Computed values

When AgSbS2 (miargyrite, C2/c) is measured, the density is 5.25 g/cm³ (specific gravity of mineral). At the DFT (PBEsol) level, AgSbS2 (silver antimony sulfide) (P4122) shows a mass per unit volume of 5.86 g cm⁻³, a ΔE vs. competing phases of 21 meV per atom and a N(E_F) of 0.01 per eV per atom.